Calculated properties

Formula  Symmetry  Functional  Computed smallest direct gap [eV]
GaIn2Na3O6  P-31m, trigonal  DFT (r2SCAN)  2.934